First-principles data

Calculations on an O atom (bonded to 2 In and 2 Ga; 3.97 Å from the defect) at an O vacancy (charge +2; the missing O was bonded to 1 In and 2 Ga; nearest metals Ga at 1.7 Å, Ga at 2.3 Å, In at 2.5 Å, Ga at 3.0 Å and Ga at 3.2 Å) in a-InGaO (In:Ga = 1:5) with LAK on r2SCAN geometries (remark: such values missed their lab check; a learned potential made the glass; the sign means little, as η is near 1) yield a quadrupole coupling C_Q of ¹⁷O of 1.93 MHz.